DFT results

6H-SiC [P63mc] / DFT-PBE / static k value 10.5 [observed: static permittivity = 10 (6H, 300 K)]
TiMo [Cmmm] / DFT-r2SCAN / lattice parameter a 3.180 Å / b 4.665 Å / c 4.264 Å / density ρ 7.550 g/cc / average nearest-neighbor distance 2.660 Å / minimum nearest-neighbour distance for Mo 2.660 Å
tetragonal ZrO$_{2}$ / HSE06@PBE / calculated E$_{g}$ 6.11 eV [observed: band gap = 5.8 eV (tetragonal)]
Ga5AlN6 [Cm], +0.8% biaxial strain in the (010) plane / DFT-PBEsol / mean atomic volume 11.3 Å³/atom
Li$_{2}$Cl$_{3}$ [#167] / WC / mean atomic volume 18.9 Å³/atom
VFeC [#156] / DFT-PBEsol / D(E) averaged from about 0.2 eV below to about 0.2 eV above E$_{F}$ 0.957 states/eV per atom / mean Fermi velocity ⟨v$_{F}$⟩ 2.286 10⁵ m/s / largest on-site spin moment 0.914 μB
AuYO$_{2}$ [#99] / DFT (LDA) / calculated E$_{g}$ 0.00 eV
Ba$_{2}$S$_{3}$ [#109] / PBE+D3 / calculated E$_{g}$ 1.44 eV
Tl4C2TeSe [R3m] / PBE+D3(BJ) / formation energy from the elements 0.86 eV per atom
HfMoS$_{4}$, free-standing 2D crystal / rev-vdW-DF2 / workfunction 6.35 eV
KPt$_{2}$S$_{3}$ [#166] / DFT-PBE (remark: doubtful: it includes the strain energy of another functional's geometry) / formation energy from the elements -0.68 eV per atom
HfTi$_{2}$N$_{3}$ [#164] / LDA (VWN) / D(E) averaged from about 0.2 eV below to about 0.2 eV above E$_{F}$ 0.363 states/eV per atom